Calculated properties

Crystal	Space group	System	Method	Calculated energy band gap [eV]
WPt	P4/mmm	-	revPBE+SOC	0.00
Na2BiSbO6	R3, no. 146	-1% (0001) biaxial strain	PBE+D3(BJ)	1.58
HfMoS4	P-6m2, no. 187	-0.5% (0001) biaxial strain	PBE+D3(BJ)	0.00
In6Se5S	-	sheet	r2SCAN+D3(BJ)	2.06
MgSiSb2O8	Amm2, no. 38	-	r2SCAN meta-GGA	1.61
β-CoGa	-	-4.5% biaxial (001) strain at constant perpendicular cell length	r2SCAN meta-GGA	0.00
In2AlAs2Sb	Imm2, no. 44	-	r2SCAN meta-GGA	0.40
YSc2In3N6	Cm	-	r2SCAN meta-GGA	1.87